Relaxed structures from a DFT study of interstitial H near the interface of ZrO2/SiO2 on Si(001)

They can include metastable forms and reference structures, such as a clean host or a free molecule. Learned potentials proposed many of the starting structures, and made any amorphous part.

A periodic cell (H5O130Si122Zr33, charge -1), relaxed in r2SCAN:
290
Lattice="10.8885 0 0 0 10.8885 0 1.0815 -0.3679 38.1182" pbc="T T T"
O 2.842 2.757 0.178
Si 4.016 3.889 0.306
O 8.307 8.14 0.253
Si 9.449 9.297 0.305
Si 1.58 1.752 0.418
Si 2.001 7.077 0.381
Si 4.104 9.42 0.441
Si 7.19 6.99 0.52
Si 7.494 1.823 0.593
Si 9.17 3.601 0.622
Si 2.819 0.081 1.63
Si 0.238 8.169 1.561
Si 8.47 0.049 1.747
Si 5.662 2.814 1.674
Si 3.014 5.493 1.74
Si 8.301 5.406 1.821
Si 5.625 8.218 1.768
Si 0.092 2.783 1.863
Si 4.263 1.405 2.995
Si 9.78 6.817 3.017
Si 1.526 9.554 3.015
Si 1.549 4.179 3.084
Si 7.024 9.596 3.072
Si 9.777 1.322 3.217
Si 6.919 4.127 3.183
Si 4.332 6.828 3.15
Si 5.618 0.051 4.405
Si 2.919 2.763 4.394
Si 2.905 8.214 4.407
Si 8.398 8.189 4.39
Si 0.252 -0.03 4.511
Si 8.341 2.73 4.464
Si 0.206 5.509 4.46
Si 5.637 5.491 4.556
Si 1.6 1.394 5.808
Si 6.974 1.384 5.804
Si 4.243 4.103 5.822
Si 9.726 4.114 5.799
Si 1.562 6.866 5.802
Si 7.051 6.859 5.826
Si 9.731 9.521 5.815
Si 4.277 9.565 5.786
Si 8.357 0.018 7.135
Si 2.943 0.039 7.182
Si 0.207 2.748 7.154
Si 5.628 2.75 7.16
Si 2.904 5.495 7.156
Si 8.385 5.471 7.187
Si 5.655 8.212 7.16
Si 11.088 8.18 7.184
Si 4.309 1.396 8.547
Si 9.709 1.382 8.501
Si 1.556 4.136 8.512
Si 6.99 4.102 8.521
Si 4.289 6.829 8.518
Si 1.563 9.548 8.523
Si 7.025 9.565 8.525
Si 9.739 6.828 8.56
Si 5.691 0.041 9.891
Si 11.048 -0.003 9.854
Si 8.337 2.728 9.877
Si 2.949 2.805 9.857
Si 5.643 5.465 9.89
Si 11.093 5.462 9.907
Si 2.945 8.2 9.883
Si 8.362 8.194 9.902
Si 1.555 1.402 11.093
Si 9.673 4.108 11.219
Si 1.579 6.837 11.243
Si 4.357 9.55 11.225
Si 7.019 1.375 11.314
Si 4.311 4.119 11.298
Si 6.989 6.832 11.254
Si 9.697 9.553 11.294
Si 2.973 0.114 12.413
Si 11.044 2.674 12.449
Si 2.958 5.527 12.63
Si 8.34 5.483 12.615
Si 11.1 8.188 12.605
Si 8.318 -0.025 12.726
Si 5.672 2.745 12.689
Si 5.681 8.191 12.668
Si 1.509 4.058 13.725
Si 1.677 9.627 13.739
Si 9.775 1.343 13.95
Si 4.27 1.331 13.964
Si 9.73 6.841 13.983
Si 7.017 4.129 14.062
Si 4.261 6.909 14.079
Si 6.998 9.496 14.198
Si 2.604 2.542 15.084
Si 10.932 5.196 15.111
Si 0.557 0.194 15.157
Si 8.721 2.971 15.238
Si 3.275 8.768 15.212
Si 5.079 10.41 15.269
Si 5.857 5.757 15.363
Si 8.238 7.869 15.526
O 1.558 1.402 15.627
O 9.838 4.094 15.703
O 7.054 6.782 15.79
H 0.837 5.817 16.192
O 3.017 3.413 16.39
O 11.169 10.212 16.519
O 8.167 2.195 16.56
O 2.456 8.602 16.648
H 5.342 -0.053 16.674
O 5.163 5.367 16.776
O 8.878 8.116 17.022
Si 1.264 9.338 17.495
Si 2.566 3.429 17.95
O 6.454 3.474 17.994
O 9.999 5.938 18.037
Si 7.877 2.695 18.083
O 1.055 4.038 18.092
Si 5.327 4.618 18.197
O 11.225 8.242 18.222
Si 9.775 7.527 18.264
O 2.622 1.912 18.465
O 9.229 3.496 18.513
O 1.968 10.272 18.595
O 3.816 4.206 18.657
Si 10.489 4.525 18.697
O 7.582 1.458 19.044
Si 2.051 0.765 19.43
O 5.955 5.548 19.356
O 9.071 7.804 19.713
O 11.441 1.25 19.85
O 6.714 10.071 20.049
O 10.724 4.747 20.262
Si 7.585 0.524 20.362
O 9.174 0.22 20.628
O 2.984 0.573 20.72
Si 6.386 5.149 20.882
Si 10.487 1.007 21.122
O 7.83 4.472 21.098
Si 9.215 8.001 21.334
Zr 5.964 8.756 21.348
O 5.268 4.107 21.466
O 6.379 6.601 21.606
O 4.084 8.171 21.592
O 7.057 1.222 21.711
O 3.235 5.734 21.749
O 10.345 8.99 21.787
O 10.108 2.382 21.949
Zr 9.712 4.444 21.895
O 2.807 3.144 22.127
O 9.35 6.562 22.112
O 7.858 8.53 22.116
Si 3.874 4.337 22.225
O 11.342 0.321 22.332
O 1.56 7.686 22.257
Si 3.059 7.21 22.387
Zr 3.012 1.031 22.65
O 5.499 10.109 22.737
O 11.305 4.801 23.197
Zr 0.764 9.231 23.256
Zr 7.586 6.645 23.441
O 2.709 9.973 23.375
Zr 6.601 0.806 23.622
O 4.739 1.701 23.59
O 1.671 1.828 23.897
O 3.885 4.509 23.89
O 6.453 4.981 23.874
O 8.869 4.883 23.996
O 3.44 7.255 24.043
Zr 10.472 1.554 24.064
O 8.467 1.979 24.065
Zr 1.868 3.849 24.247
O 5.928 7.622 24.194
Zr 4.455 9.275 24.42
Zr 10.47 6.035 24.791
O 8.839 7.489 24.819
O 11.528 7.877 24.837
O 10.701 10.616 24.823
Zr 7.513 3.624 25.125
Zr 5.036 5.906 25.07
O 6.255 10.169 25.135
O 10.989 3.094 25.337
O 3.77 0.164 25.469
O 6.52 1.789 25.454
O 1.433 5.496 25.517
Zr 4.484 2.172 25.757
O 2.694 3.078 26.014
O 5.571 4.017 26.069
Zr 2.151 7.311 26.23
O 6.836 6.161 26.321
O 3.762 8.653 26.278
O 3.772 5.994 26.644
O 9.86 5.943 26.675
O 8.62 9.816 26.69
Zr 8.412 7.582 26.832
Zr 10.559 10.41 26.937
O 7.999 3.645 27.047
O 9.984 1.457 27.122
O 1.361 9.134 27.128
Zr 6.666 10.478 27.098
O 1.582 0.775 27.158
Zr 0.968 2.678 27.249
Zr 3.179 10.377 27.338
O 4.795 1.206 27.498
O 6.751 8.518 27.648
Zr 6.548 4.892 27.952
O 10.032 7.914 28.115
O 1.876 6.828 28.253
O 7.278 1.04 28.393
O 10.389 3.886 28.356
O 2.233 3.711 28.496
Zr 8.925 2.418 28.556
O 4.901 3.791 28.628
Zr 3.366 5.39 28.643
O 4.919 9.887 28.6
O 8.063 6.143 28.663
Zr 9.995 5.832 28.882
O 5.22 6.326 28.983
O 10.522 10.349 29.042
Zr 11.666 8.534 29.226
Zr 5.623 2.008 29.319
O 2.498 9.816 29.344
Zr 5.804 8.167 29.42
O 7.308 3.452 29.531
O 11.678 1.887 29.591
O 3.726 1.537 29.953
O 11.014 6.92 30.328
Zr 2.287 2.914 30.401
O 9.164 1.845 30.499
O 7.402 8.318 30.53
H 5.624 0.257 30.552
O 2.875 5.069 30.556
Zr 3.774 10.459 30.695
Zr 10.823 0.471 30.807
O 9.525 4.636 30.941
O 4.607 8.616 31.062
O 11.512 9.365 31.163
O 5.782 2.709 31.426
Zr 7.873 3.269 31.576
O 1.965 0.89 31.761
O 1.013 3.683 31.885
Si 7.65 8.467 32.107
Si 10.537 4.493 32.175
O 3.422 3.364 32.335
O 7.113 5.016 32.28
O 2.406 7.239 32.381
Zr 11.052 7.86 32.384
O 9.072 7.849 32.476
O 7.428 10.006 32.524
O 9.837 0.221 32.577
Zr 2.476 5.196 32.638
Si 4.808 2.656 32.714
O 3.197 9.871 32.846
O 7.686 1.759 32.867
O 11.185 5.802 32.858
O 6.455 7.642 32.941
O 4.285 1.135 33.045
Si 8.337 0.313 33.148
Si 2.754 0.511 33.145
O 4.727 5.953 33.149
Zr 4.062 7.985 33.104
O 9.725 3.589 33.294
Si 6.373 5.992 33.288
O 5.413 3.354 34.066
O 11.174 8.754 34.175
O 1.942 0.816 34.48
O 2.406 5.251 34.622
O 7.168 5.901 34.72
O 8.178 0.103 34.773
Si 9.951 3.452 34.937
O 3.405 7.664 34.995
O 11.476 2.89 35.291
O 8.759 2.537 35.507
O 9.615 4.931 35.5
O 9.255 7.489 35.498
Si 1.937 1.974 35.622
O 3.456 2.586 35.552
Si 5.078 2.848 35.584
Si 2.44 6.505 35.63
Si 10.746 8.171 35.599
Si 8.469 6.085 35.679
Si 7.763 1.279 35.785
O 6.154 1.621 35.778
O 11.831 7.035 35.988
O 5.404 3.861 36.831
O 10.784 9.265 36.838
O 1.857 1.27 37.092
O 2.889 5.923 37.094
O 7.849 6.011 37.188
O 8.116 0.797 37.284
H 10.745 3.666 37.419
H 5.842 9.622 37.354
O 4.098 7.922 38.091

A periodic cell (H5O130Si122Zr33, charge +1), relaxed in HSE06:
290
Lattice="10.8885 0 0 0 10.8885 0 1.0815 -0.3679 38.1182" pbc="T T T"
O 2.851 2.732 0.178
O 8.308 8.106 0.213
Si 4.025 3.857 0.337
Si 9.443 9.266 0.296
Si 1.976 7.049 0.418
Si 1.582 1.754 0.474
Si 7.172 6.989 0.531
Si 4.073 9.382 0.453
Si 7.489 1.791 0.569
Si 9.154 3.572 0.645
Si 2.804 0.052 1.647
Si 0.22 8.149 1.581
Si 8.459 0.019 1.731
Si 5.663 2.769 1.68
Si 8.278 5.387 1.819
Si 3.007 5.463 1.755
Si 5.61 8.204 1.782
Si 0.079 2.773 1.899
Si 4.255 1.374 3.005
Si 9.76 6.79 3.024
Si 1.51 9.532 3.032
Si 1.542 4.163 3.11
Si 7.017 9.577 3.077
Si 9.761 1.289 3.217
Si 6.909 4.098 3.183
Si 4.325 6.803 3.161
Si 5.613 0.028 4.413
Si 2.913 2.737 4.403
Si 2.896 8.189 4.414
Si 8.386 8.165 4.394
Si 8.333 2.704 4.463
Si 0.193 5.493 4.471
Si 0.235 10.835 4.521
Si 5.628 5.46 4.56
Si 1.591 1.368 5.812
Si 6.966 1.362 5.808
Si 4.236 4.076 5.829
Si 9.718 4.086 5.799
Si 1.552 6.846 5.809
Si 7.043 6.83 5.828
Si 4.271 9.539 5.789
Si 9.719 9.493 5.822
Si 8.348 -0.006 7.136
Si 2.938 0.014 7.183
Si 5.623 2.726 7.164
Si 11.089 2.725 7.154
Si 8.38 5.445 7.186
Si 2.895 5.469 7.157
Si 5.648 8.186 7.16
Si 11.08 8.157 7.19
Si 4.303 1.372 8.548
Si 9.705 1.356 8.497
Si 1.551 4.11 8.512
Si 6.988 4.077 8.521
Si 4.282 6.803 8.514
Si 1.56 9.524 8.523
Si 7.017 9.54 8.524
Si 9.734 6.801 8.56
Si 11.045 -0.026 9.849
Si 5.685 0.015 9.891
Si 8.338 2.701 9.873
Si 2.944 2.78 9.856
Si 5.638 5.44 9.881
Si 11.091 5.436 9.906
Si 2.942 8.174 9.88
Si 8.358 8.171 9.897
Si 1.553 1.373 11.09
Si 9.678 4.078 11.215
Si 1.578 6.813 11.241
Si 6.981 6.809 11.24
Si 4.35 9.523 11.222
Si 7.02 1.349 11.308
Si 4.309 4.098 11.291
Si 9.698 9.53 11.286
Si 2.962 0.08 12.414
Si 11.053 2.646 12.451
Si 2.961 5.507 12.626
Si 8.336 5.458 12.59
Si 11.101 8.166 12.597
Si 8.324 -0.049 12.717
Si 5.67 2.721 12.673
Si 5.679 8.167 12.657
Si 1.524 4.031 13.726
Si 1.67 9.597 13.756
Si 4.275 1.301 13.943
Si 9.781 1.313 13.948
Si 7.014 4.112 14.037
Si 9.725 6.809 13.955
Si 4.26 6.896 14.075
Si 7.003 9.467 14.178
Si 2.62 2.505 15.077
Si 10.927 5.169 15.083
Si 0.563 0.175 15.172
Si 8.723 2.96 15.203
Si 3.286 8.758 15.219
Si 5.092 10.387 15.245
Si 5.865 5.744 15.341
Si 8.239 7.836 15.497
O 1.564 1.383 15.624
O 9.834 4.076 15.695
O 7.058 6.758 15.798
H 0.819 5.791 16.175
O 3.051 3.318 16.422
O 8.163 2.198 16.541
H 5.357 -0.074 16.65
O 11.21 10.236 16.576
O 2.501 8.635 16.691
O 5.167 5.347 16.762
O 8.904 8.08 16.998
Si 1.298 9.344 17.529
Si 7.883 2.692 18.048
Si 2.588 3.377 17.963
O 6.472 3.482 18.022
O 10.043 5.915 18.045
O 1.075 3.986 18.102
Si 5.324 4.605 18.171
Si 9.805 7.505 18.224
O 11.243 8.238 18.236
O 9.233 3.474 18.528
O 2.639 1.895 18.581
O 3.827 4.182 18.663
Si 10.51 4.489 18.662
O 1.979 10.238 18.698
O 7.568 1.457 19.019
O 5.934 5.538 19.357
Si 2.064 0.735 19.516
O 9.078 7.749 19.691
O 0.572 1.207 19.963
O 6.684 10.075 20.053
O 10.73 4.7 20.249
Si 7.578 0.529 20.32
O 9.15 0.182 20.582
O 2.966 0.571 20.852
Si 6.382 5.166 20.862
Si 10.424 0.971 21.149
O 7.833 4.536 21.165
Si 9.252 7.964 21.287
Zr 6.014 8.786 21.357
O 5.314 4.123 21.531
O 6.363 6.625 21.587
O 7.097 1.216 21.698
O 10.408 8.916 21.73
Zr 9.735 4.408 21.847
O 3.295 5.737 21.782
O 10.055 2.355 21.973
O 4.174 8.224 21.982
O 9.383 6.549 22.139
O 7.884 8.517 22.076
O 2.871 3.14 22.234
Si 3.929 4.342 22.292
O 1.597 7.666 22.301
O 11.112 0.251 22.439
Si 3.071 7.162 22.489
O 5.41 10.273 22.64
Zr 3.176 1.019 22.742
O 11.309 4.723 23.205
Zr 0.756 9.219 23.237
Zr 7.61 6.593 23.371
O 2.66 9.985 23.409
Zr 6.605 0.852 23.586
O 4.876 1.899 23.663
O 1.668 1.761 23.834
O 3.905 4.538 23.955
O 8.89 4.835 24.011
O 6.504 5.004 23.993
Zr 10.474 1.507 24.063
O 8.451 1.966 24.122
O 3.409 7.163 24.143
O 5.935 7.594 24.144
Zr 1.887 3.779 24.242
Zr 4.512 9.194 24.241
Zr 10.502 6.007 24.715
O 8.794 7.395 24.827
O 11.498 7.852 24.811
O 6.386 10.139 24.925
O 10.637 10.595 24.915
Zr 7.564 3.603 25.144
Zr 5.057 5.937 25.112
O 3.919 0.244 25.327
O 11.043 2.995 25.379
O 1.429 5.464 25.471
O 6.585 1.695 25.626
Zr 4.55 2.231 25.823
O 2.72 3.009 26.013
O 5.646 4.044 26.124
Zr 2.161 7.287 26.143
O 3.686 8.705 26.085
O 6.71 6.406 26.532
O 3.776 6.004 26.646
O 9.909 5.968 26.643
Zr 6.828 -0.155 26.831
Zr 8.501 7.449 26.832
O 8.55 9.633 26.841
O 8.032 3.786 27.041
Zr 10.558 10.348 26.971
O 1.57 0.708 27.095
O 1.388 9.12 27.099
Zr 3.208 10.418 27.096
O 9.964 1.381 27.241
Zr 0.996 2.639 27.283
O 4.674 1.13 27.571
O 5.74 9.406 27.762
Zr 6.558 4.977 28.034
O 10.137 7.898 28.112
O 1.877 6.783 28.176
O 7.231 1.2 28.342
O 10.446 3.896 28.332
Zr 8.897 2.506 28.537
O 2.28 3.709 28.48
Zr 3.391 5.41 28.632
O 8.185 6.147 28.637
O 4.932 3.821 28.686
Zr 10.117 5.855 28.887
O 5.192 6.478 28.983
Zr 0.969 8.494 29.136
O 3.149 9.538 29.069
O 10.677 10.273 29.078
Zr 5.586 1.993 29.371
Zr 5.451 8.414 29.482
O 0.904 1.865 29.576
O 7.318 3.508 29.566
O 3.679 1.511 30.074
O 5.512 -0.117 30.28
O 11.152 6.995 30.287
O 7.18 8.358 30.348
O 9.255 1.873 30.423
Zr 2.325 2.994 30.416
O 2.849 5.144 30.516
Zr 10.856 0.515 30.753
Zr 3.4 10.434 30.844
O 9.588 4.69 30.915
H 6.17 -0.268 30.985
O 1.198 9.441 31.021
O 4.426 8.669 31.216
O 5.832 2.594 31.448
Zr 7.925 3.319 31.573
O 1.913 0.946 31.87
O 1.061 3.772 31.892
Si 7.682 8.501 31.884
O 9.2 8.057 32.05
O 3.514 3.471 32.245
Si 10.579 4.582 32.177
O 7.094 5 32.256
Zr 11.182 7.975 32.309
O 7.423 10.063 32.295
O 9.87 0.079 32.456
O 2.425 7.295 32.474
Zr 2.52 5.263 32.65
Si 4.821 2.677 32.724
O 7.841 1.758 32.761
O 11.206 5.931 32.795
O 6.627 7.658 32.84
O 3.131 9.933 33.006
Si 8.382 0.279 33.059
O 4.219 1.202 33.098
O 4.776 6.079 33.15
Si 2.707 0.583 33.276
O 9.767 3.684 33.284
Si 6.424 6.049 33.253
Zr 4.045 8.045 33.255
O 5.413 3.374 34.066
O 11.109 8.74 34.114
O 1.863 0.873 34.57
O 2.439 5.272 34.594
O 8.151 0.071 34.663
O 7.164 5.924 34.69
Si 9.96 3.483 34.947
O 3.379 7.667 35.072
O 11.494 2.979 35.309
O 8.797 2.479 35.388
O 9.219 7.491 35.426
O 3.464 2.598 35.547
O 9.556 4.927 35.525
Si 5.095 2.84 35.596
Si 10.706 8.158 35.569
Si 7.784 1.25 35.724
O 6.18 1.608 35.695
Si 1.927 2.043 35.703
Si 8.433 6.101 35.696
Si 2.405 6.487 35.667
O 11.778 6.998 35.886
O 5.431 3.818 36.848
O 10.782 9.225 36.809
O 1.839 1.329 37.143
O 2.805 5.905 37.119
O 8.149 0.796 37.216
O 7.798 6.049 37.179
H 10.714 3.625 37.432
H 5.8 9.58 37.355
O 4.079 7.875 38.092

A periodic cell (H5O130Si122Zr33, charge -1), relaxed in HSE06:
290
Lattice="10.8885 0 0 0 10.8885 0 1.0815 -0.3679 38.1182" pbc="T T T"
O 2.844 2.736 0.205
Si 4.016 3.866 0.318
O 8.308 8.125 0.273
Si 9.451 9.277 0.306
Si 1.585 1.731 0.433
Si 2.002 7.067 0.376
Si 7.189 6.979 0.526
Si 4.103 9.41 0.457
Si 7.491 1.806 0.604
Si 9.162 3.581 0.645
Si 2.82 0.068 1.648
Si 0.239 8.153 1.564
Si 8.47 0.03 1.747
Si 5.66 2.796 1.687
Si 3.01 5.479 1.737
Si 8.295 5.393 1.83
Si 5.624 8.203 1.775
Si 0.091 2.765 1.871
Si 4.261 1.393 3.006
Si 9.778 6.804 3.019
Si 1.521 9.539 3.02
Si 1.547 4.168 3.084
Si 7.023 9.582 3.075
Si 9.774 1.305 3.218
Si 6.914 4.115 3.188
Si 4.327 6.812 3.151
Si 5.619 0.038 4.407
Si 2.915 2.755 4.396
Si 2.902 8.201 4.406
Si 8.397 8.177 4.39
Si 0.248 -0.043 4.513
Si 8.34 2.717 4.461
Si 0.204 5.497 4.459
Si 5.631 5.479 4.558
Si 1.596 1.384 5.805
Si 6.972 1.374 5.801
Si 4.238 4.093 5.823
Si 9.723 4.103 5.794
Si 7.048 6.848 5.823
Si 1.558 6.856 5.798
Si 9.727 9.509 5.815
Si 4.274 9.554 5.783
Si 8.354 0.01 7.13
Si 0.203 2.74 7.148
Si 2.941 0.03 7.175
Si 5.625 2.74 7.154
Si 2.901 5.487 7.152
Si 8.383 5.461 7.18
Si 5.652 8.203 7.154
Si 11.086 8.17 7.179
Si 4.305 1.388 8.54
Si 9.706 1.376 8.493
Si 1.552 4.129 8.502
Si 6.986 4.095 8.512
Si 4.285 6.823 8.51
Si 1.561 9.541 8.514
Si 7.021 9.558 8.516
Si 9.736 6.82 8.551
Si 11.046 -0.009 9.841
Si 2.946 2.8 9.844
Si 5.689 0.033 9.881
Si 8.334 2.723 9.867
Si 5.64 5.459 9.877
Si 11.091 5.456 9.896
Si 2.944 8.196 9.874
Si 8.358 8.188 9.889
Si 1.551 1.398 11.076
Si 9.669 4.107 11.204
Si 1.577 6.834 11.23
Si 6.983 6.828 11.238
Si 4.356 9.544 11.216
Si 7.015 1.37 11.301
Si 4.307 4.116 11.283
Si 9.694 9.549 11.277
Si 2.973 0.114 12.394
Si 11.039 2.67 12.428
Si 2.959 5.527 12.614
Si 8.336 5.485 12.597
Si 11.096 8.186 12.585
Si 8.316 -0.031 12.707
Si 5.667 2.744 12.67
Si 5.68 8.183 12.657
Si 1.505 4.059 13.698
Si 1.676 9.626 13.713
Si 4.264 1.334 13.945
Si 9.768 1.342 13.927
Si 7.011 4.132 14.037
Si 9.722 6.844 13.964
Si 4.261 6.905 14.073
Si 6.999 9.49 14.178
Si 0.556 0.197 15.123
Si 2.596 2.547 15.063
Si 10.922 5.193 15.079
Si 8.71 2.973 15.211
Si 3.276 8.775 15.185
Si 5.079 10.409 15.235
Si 5.862 5.753 15.357
Si 8.237 7.87 15.52
O 1.552 1.405 15.588
O 9.825 4.096 15.659
O 7.053 6.785 15.766
H 0.815 5.806 16.172
O 2.99 3.424 16.37
O 8.155 2.212 16.538
O 11.168 10.217 16.482
H 5.341 -0.062 16.641
O 2.466 8.63 16.626
O 5.2 5.348 16.779
O 8.87 8.111 17.02
Si 1.264 9.353 17.464
Si 2.554 3.447 17.932
O 6.455 3.45 18.024
Si 7.89 2.695 18.068
O 1.058 4.078 18.097
O 10.003 5.955 18.055
Si 5.338 4.605 18.205
O 11.231 8.252 18.183
Si 9.783 7.543 18.261
O 2.574 1.93 18.439
O 9.231 3.515 18.482
O 3.819 4.197 18.635
O 1.94 10.293 18.572
Si 10.486 4.539 18.702
O 7.644 1.444 19.024
Si 2.013 0.784 19.406
O 5.954 5.529 19.375
O 9.118 7.838 19.725
O 11.404 1.254 19.849
O 6.725 10.089 20.055
O 10.695 4.728 20.273
Si 7.587 0.544 20.362
O 9.16 0.239 20.703
O 2.948 0.612 20.691
Si 6.378 5.16 20.91
Si 10.486 1.027 21.148
O 7.82 4.488 21.139
Zr 5.987 8.765 21.339
Si 9.239 8.007 21.35
O 5.255 4.132 21.503
O 4.11 8.212 21.546
O 6.371 6.619 21.617
O 7.011 1.27 21.678
O 3.246 5.784 21.765
Zr 9.703 4.462 21.916
O 10.344 8.999 21.855
O 10.117 2.397 21.982
O 9.362 6.567 22.12
O 7.869 8.514 22.111
O 2.789 3.201 22.154
O 1.599 7.757 22.25
O 11.375 0.341 22.335
Si 3.862 4.385 22.254
Si 3.095 7.272 22.378
Zr 2.912 1.077 22.611
O 5.611 10.053 22.788
O 11.278 4.806 23.231
Zr 0.792 9.256 23.275
O 2.74 10.023 23.374
Zr 7.581 6.688 23.457
Zr 6.578 0.857 23.578
O 4.645 1.595 23.558
O 1.627 1.886 23.892
O 3.871 4.549 23.916
O 6.438 5.037 23.885
O 8.853 4.919 24.001
O 3.486 7.324 24.023
Zr 10.458 1.587 24.097
O 8.466 1.996 24.085
Zr 1.86 3.882 24.276
O 5.962 7.652 24.273
Zr 4.461 9.347 24.447
O 10.709 -0.238 24.841
Zr 10.464 6.061 24.797
O 8.846 7.489 24.843
O 11.539 7.895 24.833
Zr 7.487 3.698 25.127
Zr 5.045 5.939 25.1
O 6.215 10.298 25.219
O 6.425 1.964 25.277
O 10.989 3.102 25.378
O 3.708 0.18 25.519
O 1.428 5.531 25.513
Zr 4.449 2.145 25.749
O 2.686 3.083 26.017
O 5.544 4.075 26.114
Zr 2.149 7.329 26.244
O 6.866 6.139 26.337
O 3.741 8.681 26.274
O 3.755 6.037 26.648
O 9.866 5.94 26.676
O 8.629 9.783 26.726
Zr 8.422 7.556 26.856
Zr 10.557 10.416 26.943
O 9.986 1.449 27.148
O 7.96 3.613 27.054
O 1.349 9.138 27.144
O 1.576 0.776 27.187
Zr 6.673 10.425 27.167
Zr 0.96 2.669 27.267
Zr 3.161 10.374 27.36
O 4.841 1.21 27.481
O 6.763 8.478 27.685
Zr 6.54 4.873 27.96
O 10.035 7.877 28.138
O 1.889 6.84 28.256
O 7.276 1.022 28.405
O 10.375 3.87 28.361
Zr 8.903 2.417 28.547
O 2.223 3.713 28.499
Zr 3.363 5.383 28.633
O 4.926 9.869 28.591
O 4.895 3.785 28.66
O 8.078 6.103 28.665
Zr 9.998 5.818 28.884
O 5.21 6.318 28.977
O 10.533 10.332 29.039
Zr 11.662 8.52 29.228
Zr 5.616 1.999 29.318
Zr 5.777 8.152 29.434
O 2.505 9.797 29.358
O 7.298 3.431 29.537
O 11.702 1.881 29.617
O 3.726 1.523 29.943
O 11.019 6.907 30.324
Zr 2.303 2.915 30.397
H 5.606 0.245 30.546
O 9.173 1.837 30.474
O 2.875 5.069 30.54
O 7.372 8.31 30.529
Zr 3.76 10.457 30.704
Zr 10.827 0.463 30.791
O 9.533 4.608 30.966
O 4.599 8.623 31.067
O 11.503 9.349 31.154
O 5.799 2.677 31.434
Zr 7.88 3.257 31.566
O 1.981 0.866 31.763
O 1.041 3.686 31.881
Si 7.656 8.463 32.098
Si 10.559 4.476 32.186
O 3.446 3.377 32.308
O 7.119 4.989 32.293
O 2.422 7.233 32.382
O 9.082 7.847 32.442
Zr 11.052 7.846 32.37
O 7.452 10.002 32.519
O 9.854 0.219 32.555
Zr 2.489 5.198 32.621
Si 4.814 2.652 32.713
O 11.208 5.797 32.842
O 7.725 1.759 32.856
O 6.473 7.635 32.94
O 3.222 9.867 32.852
Si 8.362 0.31 33.139
O 4.278 1.141 33.053
O 4.746 5.961 33.142
Zr 4.071 7.976 33.1
Si 2.761 0.501 33.152
O 9.775 3.577 33.321
Si 6.39 5.986 33.288
O 5.405 3.342 34.072
O 11.162 8.726 34.163
O 1.947 0.808 34.484
O 2.428 5.259 34.599
O 7.183 5.897 34.72
O 8.201 0.101 34.764
Si 9.978 3.44 34.959
O 3.426 7.665 34.984
O 11.498 2.878 35.328
O 8.789 2.517 35.515
O 9.617 4.911 35.522
O 9.271 7.465 35.505
Si 1.951 1.949 35.639
O 3.47 2.555 35.569
Si 5.089 2.825 35.588
Si 2.462 6.505 35.615
Si 10.756 8.152 35.594
Si 8.476 6.07 35.688
Si 7.784 1.269 35.783
O 6.177 1.611 35.766
O 11.855 7.031 35.973
O 5.409 3.825 36.844
O 10.789 9.236 36.841
O 1.876 1.237 37.103
O 2.906 5.929 37.081
O 7.85 6.007 37.193
O 8.12 0.794 37.287
H 10.727 3.643 37.439
H 5.838 9.615 37.371
O 4.092 7.92 38.111
